Computed values

WRuN [No. 129] was studied in DFT (PBE), where its lattice constant a equals 2.829 Å and its lattice constant c equals 8.766 Å. YSc2InN4 [No. 119] was studied in DFT (PBE), where its lattice constant a equals 4.679 Å and its lattice constant c equals 9.338 Å. A Pb dopant on an In site (next to 6 Te) in In2GaTe2Se [No. 156] (Pb doping level: 25%) was studied in r2SCAN meta-GGA, where its lattice constant a equals 4.291 Å, its lattice constant c equals 10.54 Å, its mean distance from the doped site to its 6 nearest neighbours equals 3.254 Å and its change in volume per atom equals 3.161 %. Within r2SCAN meta-GGA, a Pb dopant on a Cr site in copper chromium disulfide [No. 160] (1 out of 7) is found to have a lattice constant a of 3.589 Å, a lattice constant c of 18.31 Å, a mean distance from the doped site to its 7 nearest neighbours of 2.788 Å and a change in volume per atom of 4.253 %.